DFT results

| formula | symmetry | system | theory | remark | result |
|---|---|---|---|---|---|
| monoclinic CoZn2Ta2O8 | C2/c | - | PBE+U | - | formation energy -2.55 eV per atom |
| tetragonal VMnAs | P4/nmm | - | MS2 | - | magnetic moment 0.99 μB per atom |
| tetragonal ordered AlP0.5Sb0.5 | P-4m2 | - | GW (G0W0@PBE) | - | calculated band gap 1.24 eV |
| NaLiSiH6 | F-43m | +1% uniaxial strain along [111] | PET-OMAD-S (machine-learned potential) | - | volume 9.7 Å³ per atom |
| orthorhombic ordered Ga0.2Al0.8As | Imm2 | +0.5% uniaxial strain along [001] | DFT-PBE | - | energy relative to the unstrained cell 0.136 meV/atom; uniaxial stress, positive in tension 0.376 GPa |
| orthorhombic VOTe | Cmmm | - | PET-OMat-S (machine-learned potential) | without LO-TO splitting | highest zone-center phonon 635 cm⁻¹ |
| trigonal Pb3SiC2 | P3m1 | at 0.5 GPa | DFT-r2SCAN | - | volume 20.4 Å³ per atom |
| GeSiO4 | Imm2 | - | TPSS | - | calculated band gap 3.90 eV |
| cubic NiPdRh4S8 | F-43m | - | DFT-r2SCAN | - | density of states within about 0.4 eV of the Fermi level 0.608 states/eV per atom |
| monoclinic In2GaAlAs4 | Pm | +3% biaxial strain in the (100) plane | SevenNet-l3i5 (machine-learned potential) | - | energy relative to the unstrained cell 14.06 meV/atom; mean in-plane stress, positive in tension 2.699 GPa |
| tetragonal Ba2TiMoO6 | P4/mmm | -1% biaxial strain in the (001) plane | DFT-PBE | - | lattice constant a 3.985 Å; lattice constant c 8.205 Å; density 6.555 g/cm³; mean distance to the nearest neighbour 2.165 Å; shortest distance from Mo to its first shell of neighbours 1.993 Å; longest distance from Mo to its first shell of neighbours 2.071 Å |
| monoclinic ordered WS1.75Te0.25 | Cm | +1.6% uniaxial strain along [100] | GFN1-xTB (tight binding) | - | calculated smallest direct gap 1.918 eV |